DFT results

ZnGa2SSe3 (space group P1) by B3PW91 => theoretical band gap 2.98 eV